Crystal	Symmetry	System	experimental value	Functional	Remark	Calculated smallest direct gap [eV]
InGa₂AsSb₂(010) surface	No. 44	12.9 Å film	-	HISS	-	1.516
La₂PtN₂(001) surface	No. 139	12.6 Å film	-	HSE12+SOC	-	0.566
Ga₄TeSeS₂	No. 6	freestanding sheet, 3 layers	-	mTASK	-	2.082
Al₃B₂P₄As(010) surface	No. 8	5.3 Å film	-	HISS+SOC	-	0.938
MgSnO₂	No. 25	freestanding sheet, 2 layers	-	HISS	-	2.486
AgBiSTe	P4/nmm	(100) surface, 9.4 Å film	-	r²SCAN	-	0.868
orthorhombic diantimony triselenide	No. 62	-	smallest direct gap = 1.22 eV	rev-vdW-DF2	-	0.788
rhombohedral KO3I	R3m	(11-20) surface, 9.2 Å film	bulk KO3I (P1): optical gap = 4.02 eV (single crystal, 298 K, optical absorption edge)	GGA-PBEsol	-	2.966
Sr₂Pb(001) surface	No. 62	5.0 Å film	-	HSE	doubtful: the run may have ended in a false, metastable or unconverged electronic or spin state	0.268
GaAl₂B₂N₅(010) surface	No. 44	14.3 Å film	-	HSE	-	3.123
lithium hexafluoroplumbate(IV)	No. 162	(112̄0) surface plane, 10.1 Å film	-	HSE	-	2.201
ZrMo₂Se₄Te₂	No. 8	freestanding sheet, 1 layer	-	vdW-DF3-opt1	doubtful: the gap is so narrow that the bands may be crossed or inverted	0.216